{"formula": "bare Ir(111)", "case": "Si atom (bonded to 2 H and 2 I) of intact adsorbed SiH2I2, coverage 0.98 per nm²", "xc": "r²SCAN ΔSCF on r²SCAN+rVV10 geometries", "remark": "not checked against measurements; at best metastable, as a reacted form is lower", "Si 2p3/2 XPS chemical shift vs. Si bonded to 2 H and 2 I in SiH₂I₂ vapor with the adsorbate-free surface's work function added [eV]": -1.46, "initial-state contribution to the Si 2p3/2 core-level shift relative to Si bonded to 2 H and 2 I in gas-phase SiH₂I₂, after adding the work function of the adsorbate-free surface [eV]": 1.37, "final-state (screening) part of the Si 2p3/2 shift (relative to Si bonded to 2 H and 2 I in gaseous SiH2I2, after adding the adsorbate-free surface's work function) [eV]": -2.83}
{"formula": "pseudomorphic In₀.₅Ga₀.₅As/InP(001)", "case": "Ga atom (bonded to 4 As at 2.48 Å; 2.2 Å into the In0.5Ga0.5As from the interface) in a stack", "xc": "HSE06 hybrid DFT", "remark": "one small model of the interface; the alloy is an ordered stand-in", "ground-state IAO charge of Ga [e]": 0.11}
{"formula": "InAs (F-43m) with Si on 3.12% of the In sites (5.6×10²⁰ cm⁻³)", "case": "periodic array of neutral dopants, at the undoped r2SCAN+rVV10 lattice, no spin-orbit coupling", "xc": "TASK on r²SCAN geometries", "remark": "the same calculation in HSE06 missed its lab check; the Fermi level is uncertain; the sampled k-points may miss some valleys", "Fermi energy measured from the top of the valence band [eV]": 1.832, "energy upshift ΔE of the fundamental absorption edge [eV]": 1.303}
{"formula": "β-Si₃N₄(0001) with a mixed termination of 6.0 NH₂ nm⁻² and 6.0 NH nm⁻²", "case": "etch step (*N)2(*NH)SnF + HF(g) + H2O(g) → (*N)2SnF2···*NH2 + H2O(g) (HF adding across the Sn-N back bond (to *NH), with H2O as the proton's relay; Sn in place of the reacting Si atom), in-plane cell area of 1.50 nm²", "xc": "r²SCAN+rVV10", "Sn-F distance at the transition state (a bond that the reaction forms) [Å]": 2.41, "O-H distance at the transition state (a bond that the reaction forms) [Å]": 1.23, "N-H distance at the transition state (a bond that the reaction forms) [Å]": 1.39, "fluorine–hydrogen separation in the transition state for the bond that breaks [Å]": 1.12, "oxygen–hydrogen separation in the transition state for the bond that breaks [Å]": 1.17, "lower bound on the imaginary frequency of the transition state [cm⁻¹]": 1018}